Computed values

Crystal, System, Functional, Remark, Calculated mean energy of the minority-spin In p level in the gap (above the valence band edge) [eV], Calculated bottom of the minority-spin In p level in the gap (above the valence band edge) [eV], Calculated top of the minority-spin In p level in the gap (above the valence band edge) [eV], Filling of the minority-spin In p level in the gap [%], Share on In of the minority-spin In p level in the gap [%]
3C-SiC (F-43m) containing 1.8×10²¹ cm⁻³ of substitutional In_C (3.7% of the C sublattice), "periodically repeated neutral dopants, lattice constants fixed at the undoped r2SCAN values, no SOC", LAK on r2SCAN geometries, not checked against measurements, 1.99, 1.17, 2.59, 71, 31